Computed values

r2SCAN+U predicts that Na2Co(CO3)2 in R-3, No. 148 has a volume of 10.4 Å3/atom.
r2SCAN+rVV10 gives the niobium rhodium arsenide Nb3Rh2As2 in C2/m, No. 12 a volume of 15.7 Å3/atom.
DFT (r2SCAN) predicts that BaGeO2(SO4) in P-1 has a density ρ of 4.24 g/cm3, an energy relative to competing phases of 79 meV atom⁻¹ and a cohesive energy of 5.04 eV atom⁻¹.
hybrid DFT (HSE06) predicts that the magnesium osmium oxide MgOs2O6 in R3, No. 146 has a largest atomic magnetic moment of 1.23 μ_B, a magnetization of 0.00 T and an energy advantage of parallel spin alignment over the best alternative arrangement of -341 meV per magnetic atom.
G0W0 from r2SCAN predicts that MnGeO4 in Pmma, No. 51 (start: r²SCAN) has a G₀W₀(r²SCAN) bandgap of 1.67 eV, a spin-conserving E_g^dir (G0W0/r²SCAN) of 1.78 eV, a CBM exchange splitting ΔE_ex (G₀W₀/r²SCAN) of 0.41 eV and an exchange splitting of the valence band maximum from G₀W₀ on top of r²SCAN of 0.10 eV.
DFT (r2SCAN) gives Ca3Sb in I4/mmm a net magnetic moment μ of 0.00 Bohr magnetons per atom.
DFT (r2SCAN) gives the palladium hafnium fluoride PdHfF6 in R-3, No. 148 a modulus of elasticity in shear of 17 GPa and a modulus of elasticity in tension of 36 GPa.
hybrid DFT (HSE06) gives BeIn2Si5S12 in P1 a theoretical energy band gap of 3.55 eV.
DFT (r2SCAN) gives the (101) surface plane of potassium thallium bismuth fluoride KTlBiF6 in Pmmm, No. 47 an ionisation energy of 6.78 eV.
DFT (r2SCAN) predicts that Co2Be in I4/mcm has a net magnetic moment μ of 1.06 Bohr magnetons per atom.
DFT (r2SCAN) predicts that YMo5 intermetallic in C2/m, No. 12 has a formation energy of 0.07 eV atom⁻¹.
DFT (r2SCAN) predicts that Mn2Cu3Ga intermetallic in R-3m, No. 166 has a theoretical energy band gap of 0.00 eV.
r2SCAN+rVV10 gives the strontium rhodium arsenide SrRhAs in P213, No. 198 (NM calculation) a volume of 22.9 Å3/atom.
r2SCAN+U gives Na2CrTcO6 in P21/c a compression modulus of 140 GPa.
DFT (r2SCAN) predicts that the gallium germanide Ga3Ge2 in P21/m, No. 11 has a theoretical energy band gap of 0.00 eV.
hybrid DFT (HSE06) gives NaAl(CO3)2 in R-3 a theoretical energy band gap of 6.89 eV.
r2SCAN+U+rVV10 gives Cu2ZnSi4CO12F2 in P-1 a compression modulus of 53 GPa.
revTPSS predicts that MnRh3Al4 intermetallic in Im-3m, No. 229 has a volume of 13.0 Å3/atom.
r2SCAN+rVV10 gives the gold tantalum tungsten telluride AuTaWTe5 in C2/m, No. 12 a formation energy of -0.13 eV atom⁻¹.
DFT (r2SCAN) predicts that the (12-2) surface plane of scandium zirconium tantalum carbide Sc2Zr2Ta7C9 in P-1, No. 2 has a surface energy σ of 2.03 J/m2.
r2SCAN+rVV10 gives Sc2SbTe5 in P3m1, No. 156 a net magnetic moment μ of 0.00 Bohr magnetons per atom.
hybrid DFT (HSE06) predicts that the potassium iron titanium oxide K2Fe2TiO6 in C2221, No. 20 has a theoretical energy band gap of 4.44 eV.
r2SCAN+rVV10 gives Y4FeAs4O in I4mm, No. 107 (remark: the magnetic order is undecided) a largest atomic magnetic moment of 2.81 μ_B, a magnetization of 0.00 T, an unsigned degree of spin polarisation at E_F of 0.00 % and an energy advantage of parallel spin alignment over the best alternative arrangement of -156 meV per magnetic atom.
r2SCAN+U predicts that the magnesium vanadium oxide Mg4V3O7 in R-3, No. 148 has an energy gain ΔE of the spin-spiral (SS) state vs. the lowest collinear state of 6.0 meV per magnetic atom, a turn angle per unit length of the magnetic spiral of 305 ° per nm, a spin-spiral wavelength λ of 12 Å and a spin-spiral turn angle between the closest neighbors that turn, measured from collinear alignment of 81 deg.